First-principles data

AuRhO2 (space group R-3m) ([1-100], [0001] shear strain component = +5.4%) was studied in BLYP (remark: doubtful), where its hole mass (harmonic mean over directions) equals 2.099 m_e. Within vdW-DF, InAl4P2As3 (space group Imm2) is found to have a hole mass (harmonic mean over directions) of 0.407 m_e. Within r²SCAN, K2PdF3Cl (space group Amm2) (remark: doubtful) is found to have a hole mass (harmonic mean over directions) of 1.711 m_e. Within rev-vdW-DF2, InBiS (space group C2/m) (remark: doubtful: the gap is so narrow that the bands may be inverted) is found to have a hole mass (harmonic mean over directions) of 0.230 m_e. Within LDA, Ba3SrW2O6F8 (space group P1) (remark: doubtful) is found to have a hole mass (harmonic mean over directions) of 2.401 m_e. AsS3F (space group Pc) was studied in GLLB-SC, where its hole mass (harmonic mean over directions) equals 0.923 m_e. Within r²SCAN, PbLa2O4 (space group Cmcm) is found to have a hole mass (harmonic mean over directions) of 1.115 m_e. Within r2SCAN+SOC, tetragonal lead(II) titanate ([110], [001] shear strain component = +0.75%) is found to have a hole mass (harmonic mean over directions) of 0.542 m_e, an energy relative to the unstrained cell of 0.116 meV/atom and a shear stress of 0.370 GPa. Within rev-vdW-DF2, In3GaSe4 (space group R3m) ((0001) biaxial strain, ε = -1%) is found to have a hole mass (harmonic mean over directions) of 0.108 m_e, an energy relative to the unstrained cell of 1.475 meV/atom and a mean in-plane stress, positive in tension of -0.808 GPa. Cs3MnO4 (space group I-42m) (on the lattice of Cs3ReO4) was studied in PBEsol (remark: doubtful), where its hole mass (harmonic mean over directions) equals 4.300 m_e. AlPSiS (space group P3m1) was studied in LDA (VWN), where its hole mass (harmonic mean over directions) equals 0.583 m_e. Within LDA, CO2 (space group P42/mnm) (at 4 GPa) (remark: doubtful) is found to have a hole mass (harmonic mean over directions) of 1.732 m_e. gallium monosulfide (space group R-3m) (pressure: 2 GPa) was studied in r2SCAN+D3(BJ), where its hole mass (harmonic mean over directions) equals 0.401 m_e. CsAuSe2 (space group P4/mbm) (at 0.5 GPa) was studied in r²SCAN, where its hole mass (harmonic mean over directions) equals 1.054 m_e. Within r²SCAN, CsCl-type strontium monosulfide (pressure: 4.5 GPa) is found to have a hole mass (harmonic mean over directions) of 0.421 m_e. Se2S (space group P1) ((001) biaxial strain, ε = -2.4%) was studied in TASK, where its hole mass (harmonic mean over directions) equals 1.932 m_e. HfO2 (space group P42/nmc) (-0.8% uniaxial strain along [110]) was studied in GLLB-SC (remark: doubtful), where its hole mass (harmonic mean over directions) equals 1.578 m_e. Within LDA, trilead tetraoxide (space group Pbam) (pressure: 3 GPa) is found to have a hole mass (harmonic mean over directions) of 0.438 m_e. Bi3InTe6 (space group R3m) was studied in r2SCAN+D3(BJ) (remark: doubtful: the gap is so narrow that the bands may be inverted), where its hole mass (harmonic mean over directions) equals 0.440 m_e. Within r²SCAN, Sc2TaNbO8 (space group Pnc2) (pressure: 8 GPa) (remark: doubtful) is found to have a hole mass (harmonic mean over directions) of 0.922 m_e. KNaCdSnS4 (space group I-4) was studied in LDA, where its hole mass (harmonic mean over directions) equals 0.779 m_e. corundum-type In2O3 (space group R-3c) (+0.75% shear strain between [0001] and [1-100]) was studied in r²SCAN (remark: doubtful), where its hole mass (harmonic mean over directions) equals 1.636 m_e. PtSnSe3 (space group C2/m) was studied in rev-vdW-DF2, where its hole mass (harmonic mean over directions) equals 1.301 m_e. Within PBEsol, Ge4SeTe3 (space group Cm) is found to have a hole mass (harmonic mean over directions) of 0.130 m_e, a shear modulus (Hill average) of 33.46 GPa, a Young's modulus (Hill average) of 80.52 GPa, a Poisson's ratio (Hill average) of 0.203 and a longitudinal speed of sound in a polycrystal of 3.790 km/s.